Task: estimate the mBJ result for PdRb2H6 (Fm-3m) ((001)-plane biaxial strain: -1%) (remark: doubtful).
Answer: effective mass of electrons 1.09 m_e